Computed values

1. Ta2Pd (space group Fmmm): r²SCAN density ρ 15.48 g/cc, signed distance to the hull of all other phases (positive above) 36 meV per atom, cohesive energy (E_coh) 6.90 eV atom⁻¹, DOS at EF 0.74 per eV per atom
2. Ba4Nb2O9 (space group P-3c1): r²SCAN density ρ 5.64 g/cc, signed distance to the hull of all other phases (positive above) 88 meV per atom, cohesive energy (E_coh) 6.15 eV atom⁻¹
3. hcp Sc (space group P63/mmc): r2SCAN+rVV10 density ρ 3.02 g/cc, signed distance to the hull of all other phases (positive above) 0 meV per atom, cohesive energy (E_coh) 4.21 eV atom⁻¹, DOS at EF 0.83 per eV per atom; vs measured: density = 2.989 g/cm³ (hexagonal close packed, 298 K), cohesive energy = 4.03 eV per atom (298 K)
4. Rh6Sn4B (space group P63/mmc): r²SCAN density ρ 9.76 g/cc, signed distance to the hull of all other phases (positive above) -36 meV per atom, cohesive energy (E_coh) 5.22 eV atom⁻¹, DOS at EF 0.22 per eV per atom
5. Mn5FeCo4 (space group P4/mmm): r²SCAN density ρ 7.92 g/cc, signed distance to the hull of all other phases (positive above) 166 meV per atom, cohesive energy (E_coh) 4.03 eV atom⁻¹, DOS at EF 0.65 per eV per atom
6. Hf2Pt3 (space group Cmcm): r2SCAN+rVV10 density ρ 18.00 g/cc, signed distance to the hull of all other phases (positive above) 11 meV per atom, cohesive energy (E_coh) 7.53 eV atom⁻¹, DOS at EF 0.43 per eV per atom
7. elpasolite K2NaScF6 (space group Fm-3m): r2SCAN+rVV10 density ρ 2.95 g/cc, signed distance to the hull of all other phases (positive above) -28 meV per atom, cohesive energy (E_coh) 4.86 eV atom⁻¹
8. YAlS3 (space group Ama2): r²SCAN density ρ 2.66 g/cc, signed distance to the hull of all other phases (positive above) 38 meV per atom, cohesive energy (E_coh) 5.12 eV atom⁻¹
9. fergusonite lutetium niobate (space group C2/c): r²SCAN density ρ 7.75 g/cc, signed distance to the hull of all other phases (positive above) -105 meV per atom, cohesive energy (E_coh) 7.11 eV atom⁻¹
10. ZnV3O7 (space group Pnma): r²SCAN density ρ 4.10 g/cc, signed distance to the hull of all other phases (positive above) 48 meV per atom, cohesive energy (E_coh) 5.63 eV atom⁻¹
11. InTe2 (space group Cmcm): r2SCAN+rVV10 density ρ 6.65 g/cc, signed distance to the hull of all other phases (positive above) 67 meV per atom, cohesive energy (E_coh) 2.84 eV atom⁻¹, DOS at EF 0.25 per eV per atom
12. Dy3Co2Ga9 (space group Immm): r²SCAN density ρ 8.60 g/cc, signed distance to the hull of all other phases (positive above) 23 meV per atom, DOS at EF 0.19 per eV per atom
13. Ag2HgSnSe2S2 (space group C2): r²SCAN density ρ 5.97 g/cc, signed distance to the hull of all other phases (positive above) 7 meV per atom, cohesive energy (E_coh) 2.85 eV atom⁻¹
14. PbSe3 (space group P21/m): r2SCAN+rVV10 density ρ 6.08 g/cc, signed distance to the hull of all other phases (positive above) 100 meV per atom, cohesive energy (E_coh) 3.04 eV atom⁻¹
15. ordered GeTe0.5Se0.5 (space group P21/m): r²SCAN density ρ 5.57 g/cc, signed distance to the hull of all other phases (positive above) 82 meV per atom, cohesive energy (E_coh) 3.21 eV atom⁻¹
16. SrCu(TeO3)2 (space group C2/c): r2SCAN+U density ρ 5.03 g/cc, signed distance to the hull of all other phases (positive above) 50 meV per atom
17. Ti2MoB6 (space group P6/mmm): r²SCAN density ρ 5.55 g/cc, signed distance to the hull of all other phases (positive above) 32 meV per atom, cohesive energy (E_coh) 6.64 eV atom⁻¹, DOS at EF 0.30 per eV per atom
18. titanium dioxide(H): r2SCAN+U density ρ 3.43 g/cc, signed distance to the hull of all other phases (positive above) 65 meV per atom; vs measured: density = 3.46 g/cm³ (hollandite TiO2(H))
19. Sc2TiN3 (space group I4/mmm): r²SCAN density ρ 4.67 g/cc, signed distance to the hull of all other phases (positive above) 22 meV per atom, cohesive energy (E_coh) 6.60 eV atom⁻¹, DOS at EF 0.23 per eV per atom
20. Ba2Au3Zn (space group Imm2): r2SCAN+rVV10 density ρ 9.38 g/cc, signed distance to the hull of all other phases (positive above) 1 meV per atom, cohesive energy (E_coh) 3.60 eV atom⁻¹, DOS at EF 0.71 per eV per atom
21. ordered Mg0.5Hg0.5S (space group P-4m2): r2SCAN+rVV10 density ρ 5.03 g/cc, signed distance to the hull of all other phases (positive above) 56 meV per atom, cohesive energy (E_coh) 3.08 eV atom⁻¹
22. Ba2InO3Cl (space group P4/nmm): r2SCAN+rVV10 density ρ 5.90 g/cc, signed distance to the hull of all other phases (positive above) -32 meV per atom, cohesive energy (E_coh) 5.09 eV atom⁻¹
23. strontium lutetium oxide (space group Pnma): r²SCAN density ρ 8.49 g/cc, signed distance to the hull of all other phases (positive above) -27 meV per atom, cohesive energy (E_coh) 6.71 eV atom⁻¹
24. InCr(BO3)2 (space group R-3): r²SCAN density ρ 4.95 g/cc, signed distance to the hull of all other phases (positive above) 0 meV per atom, cohesive energy (E_coh) 5.94 eV atom⁻¹